formula & symmetry & case & functional & calculated min. direct gap [eV] \\
\hline
Hf2 S8 Ti1 Zr1 & No. 111 & pressure: 2.5 GPa & DFT-HSE06 & 1.505 \\
O6 Si1 Sn1 Zn2 & No. 146 & biaxial ε$_∥$ = +2%, (11$\bar{2}$0) plane & HSE06@PBE & 3.709 \\